When NbVAl2 (I4/mmm) is calculated with DFT (PBEsol), the resistivity times mean free path, ρλ (in the basal plane) is 11.55 10⁻¹⁶ Ω m² and the resistivity times mean free path, ρλ (along c) is 7.285 10⁻¹⁶ Ω m².
When Hg6SSe5 (P3m1) is calculated with mBEEF (remark: doubtful: it includes the strain energy of another functional's geometry), the energy of formation is -0.2 eV per atom.